Calculated properties

crystal & case & theory & remark & result \\
\hline
the gas-phase protolysis SnCl4 + HBr → SnBrCl3 + HCl & - & PW6B95-D3(BJ)//ωB97X-D3(BJ) & the same calculation in ωB97M-V missed its lab check on activation energies & activation enthalpy at 298 K relative to the separated reactants on the singlet surface 63.8 kJ/mol \\
protonolysis reaction HfI$_{4}$ + CH$_{3}$CH(CH$_{3}$)OH → Hf(CH$_{3}$CH(CH$_{3}$)O)I3 + HI in the gas phase & - & PW6B95-D3(BJ)//ωB97X-D3(BJ) & the same calculation in ωB97M-V missed its lab check on activation energies & activation enthalpy at 298 K relative to the separated reactants on the singlet surface -3.6 kJ/mol \\
protolytic elimination of HBr from BBr$_{3}$ + CH$_{3}$C(O)OH to form BBr$_{2}$OC(CH$_{3}$)(O) in the gas phase & - & r2SCAN-D4//ωB97X-D3(BJ) & the same calculation in ωB97M-V missed its lab check on activation energies; the saddle lies below the separated products & activation enthalpy at 298 K relative to the separated reactants on the singlet surface -37.2 kJ/mol \\
gas-phase protolysis Sc(MeCp)3 + CH3OH → Sc(CH3O)(MeCp)2 + MeCpH & MeCpH: 1-methylcyclopentadiene & ωB97M-V//ωB97X-D3(BJ) & this method missed its lab check on activation energies & activation enthalpy at 298 K relative to the separated reactants on the singlet surface -31.5 kJ/mol \\
the gas-phase oxidative addition Ru(PF3)4 + HCl → RuHCl(PF3)4 & - & PBE0-D3(BJ)//ωB97X-D3(BJ) & the same calculation in ωB97M-V missed its lab check on activation energies & activation enthalpy at 298 K relative to the separated reactants on the singlet surface -47.5 kJ/mol \\
gas-phase MoOCl$_{4}$ + CH$_{3}$C(O)OH ⟶ MoO(CH$_{3}$C(O)O)Cl$_{3}$ + HCl & - & PBE0-D3(BJ)//ωB97X-D3(BJ) & the same calculation in ωB97M-V missed its lab check on activation energies; the saddle lies below the separated products & activation enthalpy at 298 K relative to the separated reactants on the singlet surface -10.0 kJ/mol \\
protolytic elimination of HCl from SnClI + HI to form SnI$_{2}$ in the gas phase & - & CCSD(T)//ωB97X-D3(BJ) & the same calculation in ωB97M-V missed its lab check on activation energies; its basis overbinds saddles with such heavy atoms, so the barrier is probably too low & activation enthalpy at 298 K relative to the separated reactants on the singlet surface -12.1 kJ/mol \\
gas-phase abstraction Rh(MeCp)(chd) + Cl → Rh(cyclo[C(CH2)CHCHCHCH])(chd) + HCl & chd: 1,3-cyclohexadiene & ωB97M-V//ωB97X-D3(BJ) & this method missed its lab check on activation energies; a lower saddle may exist & enthalpic barrier at 298 K from infinitely separated reactants along the doublet reaction path -46.3 kJ/mol \\
gas-phase proton-transfer reaction SiH3N(CH3)2 + (CH3)2NNH2 → SiH3NHN(CH3)2 + HN(CH3)2 & - & PBE0-D3(BJ)//ωB97X-D3(BJ) & the same calculation in ωB97M-V missed its lab check on activation energies & activation enthalpy at 298 K relative to the separated reactants on the singlet surface 79.8 kJ/mol \\
protolytic elimination of HCl from VOCl$_{3}$ + HI to form VOCl$_{2}$I in the gas phase & - & PBE0-D3(BJ)//ωB97X-D3(BJ) & the same calculation in ωB97M-V missed its lab check on activation energies & activation enthalpy at 298 K relative to the separated reactants on the singlet surface 53.5 kJ/mol \\
exchange reaction ZrHCl$_{3}$(g) + SiH$_{4}$(g) → ZrH$_{2}$Cl$_{2}$(g) + SiH$_{3}$Cl(g) & - & r2SCAN-D4//ωB97X-D3(BJ) & not checked against measurements; the saddle lies below the separated products & activation enthalpy at 298 K relative to the separated reactants on the singlet surface 92.1 kJ/mol \\
gas-phase reaction between Sn(N(CH$_{3}$)$_{2}$)4 and BH$_{3}$ that forms SnH(N(CH$_{3}$)$_{2}$)3 and BH$_{2}$N(CH$_{3}$)$_{2}$ & - & ωB97M-V//ωB97X-D3(BJ) & not checked against measurements & activation enthalpy at 298 K relative to the separated reactants on the singlet surface -109.8 kJ/mol \\